Simulation summary

crystal  space group  theory  magnetic moment [μ_B/atom]
Ge2SiH  R-3m, No. 166  r2SCAN+rVV10  0.00
LiBeBN2  Pc, No. 7  r²SCAN  0.00
Tl2CdZrS4  C2/c, No. 15  r²SCAN  0.00
LiNb2Se4  P-3m1, No. 164  r2SCAN+D4  0.00
Li3AgS2  Ibam, No. 72  HSE06  0.00
BaSrIn4P4  P-3m1, No. 164  PBE  0.00
Li3ClF6  Cm, No. 8  HSE06  0.00
SrAlGe  P-6m2  r²SCAN  0.00
Li2CuBr2Cl  P-3m1, No. 164  r2SCAN+rVV10  0.00
KAg4GaSe4  P-42m, No. 111  r²SCAN  0.00
TlSb(PO4)2  P-3, No. 147  r²SCAN  0.00
Ce3ThN4Te2  P4mm, No. 99  r²SCAN  0.00